Computed values

Task: estimate the PBEsol + non-self-consistent spin-orbit coupling on rescaled r2SCAN geometries result for ZrN [No. 225] (remark: not checked against measurements).
Answer: bulk Sharvin conductance per unit area in the [001] direction at 300 K 1.05 ×10¹⁵ S/m²

Task: estimate the r2SCAN ΔSCF on r2SCAN+rVV10 geometries result for a C atom (in C4F6; bonded to F and 2 C; one of 2 alike) of reacted octafluorocyclobutane (split into C4F6 (on Ta) and 2 × F (on Ta)) on clean cubic TaN(100) in a distorted geometry (coverage 0.65 × 10¹⁴ cm⁻²) (remark: its lab check passed, but had no case like this; the thin slab distorts; the surface is metastable, as it has a lower form; the slab is probably too thin, so it may be 0.4 eV off; other products may be lower).
Answer: binding energy E_b of the carbon 1s level with respect to the Fermi energy after calibration to one experimental line 287.87 eV

Q: What does HSE06 on r2SCAN geometries give for H on N's site at the threading screw (c-type) dislocation in GaN [No. 186] (pure screw, b = [0001] along its own line, minimum-energy core found, single defect in a cell 10.4 Å long along the line) (remark: not checked against measurements)?
A: The thermodynamically stable defect charge state at the core, midgap Fermi level is 1 e, the lowest-formation-energy charge state in the bulk crystal, E_F at midgap is 2 e, the charge transition level ε(+2/+1) at the dislocation core, relative to the bulk VBM is 1.59 eV, the charge transition level ε(+1/0) at the dislocation core, relative to the bulk VBM is 1.63 eV, the charge transition level ε(0/-1) at the dislocation core, relative to the bulk VBM is 3.01 eV and the ε(+2/0) − E_VBM in the bulk is 2.28 eV.

Task: estimate the harmonic transition-state theory on r2SCAN+rVV10//rev-vdW-DF2 result for the reaction CO* → C* + O* on Ni(111) (remark: the same calculation in rev-vdW-DF2 missed its lab check on barriers).
Answer: log10 k_fwd (s⁻¹) at 200 °C -17.0, log10 k_fwd (s⁻¹) at 300 °C -11.9, log10 k_fwd (s⁻¹) at 400 °C -8.3, lg(k_rev/s⁻¹) at 300 °C, site-normalised, unit coverages -1.8 and log₁₀ of the surface reaction probability per collision from the gas phase at 300 °C -10.6

Q: What does r2SCAN+rVV10 give for the etch step (*Si)2(*SiF)Si• + CHF3(g) → (*Si)2(*SiF)SiF + CHF2(g) (the dangling bond taking F from CHF3) on Si(100)-(2×1) passivated with one F per dimer atom (two per dimer) (1.18 nm^2 surface supercell) (remark: its electronic state is in doubt)?
A: The ΔZPE of activation from the adsorbed state is -0.05 eV and the zero-point energy correction to the transition-state energy, relative to the separated reactants is -0.03 eV.

Task: estimate the DFT-r2SCAN result for a Zn atom (bonded to 4 O; 3.93 Å from the defect) at an O vacancy (charge 0; the missing O was bonded to 1 Ga and 3 Zn; nearest metals Ga at 1.6 Å, Zn at 1.8 Å, Zn at 1.8 Å, Zn at 3.1 Å and Ga at 3.4 Å) in melt-quenched amorphous InGaZnO₄ (quench rate 3 K/ps) (remark: such values missed their lab check; a learned potential made the glass; the sign means little, as η is near 1).
Answer: ⁶⁷Zn quadrupolar coupling constant C_Q -19.2 MHz and asymmetry parameter of the nuclear quadrupole interaction 1

Q: What does r2SCAN+rVV10 with HSE06 band edges + a hydrogenic model with r2SCAN's band mass give for interstitial Cu in InSb-I (under the most favourable growth conditions for the dopant, Δμ_Cu = 0 eV relative to the elemental phase) (remark: an unsure finite-size correction; a lower state may be missing; not checked against measurements)?
A: The E_f(q = 0, E_F = E_VBM) is 1.17 eV.

Task: estimate the LAK + Boltzmann transport with a constant relaxation time result for C14 HfAl₂ (relaxed using the r2SCAN functional) (remark: the same calculation in r2SCAN missed its lab check on Hall coefficients for a constant mean free path; a component's sign depends on the scattering that is assumed).
Answer: ordinary low-field Hall coefficient R_H for B ∥ a at 295 K (negative for electrons) 15.8 ×10⁻¹⁰ m³/C, low-field ordinary Hall coefficient R_H at 295 K for B ∥ c -11.8 ×10⁻¹⁰ m³/C and direction-averaged ordinary low-field Hall coefficient R_H at 295 K (negative for electrons) 6.58 ×10⁻¹⁰ m³/C